{"formula": "normal-density amorphous SiO₂ generated by bond switching", "case": "reaction Si-O + HCl → Si-Cl + H-O of one molecule with one Si-O bond, encounter complex at a reactive Si–O bond of 1.63 Å, one chosen for a low product, attacked Si bound to 4 O, leaving O bound to 2 Si, angle 130° to the bond", "xc": "r²SCAN+rVV10", "remark": "the glass is a bond-switching model", "interatomic distance from the attacked Si center to the leaving-group O [Å]": 1.63, "Si–Cl_mol distance at the attacked Si [Å]": 3.74, "internuclear distance r from the transferred H to the Cl of the attacking molecule [Å]": 1.30, "O(leaving)–H(transferred) distance [Å]": 4.04}
{"formula": "amorphous Si4O5N2", "case": "reaction Si-O + HCl → Si-Cl + H-O of one molecule with one Si-O bond, at one 1.64 Å bond picked for a low transition state and for a low product, with the attacked Si bonded to 3 O and 1 N, and the leaving O to 2 Si at an angle of 94° to the bond, with the molecule beside it, before it reacts", "xc": "r²SCAN+rVV10", "remark": "a learned potential made the glass", "interatomic distance from the attacked Si center to the leaving-group O [Å]": 1.64, "Si–Cl_mol distance at the attacked Si [Å]": 3.96, "internuclear distance r from the transferred H to the Cl of the attacking molecule [Å]": 1.30, "O(leaving)–H(transferred) distance [Å]": 3.90}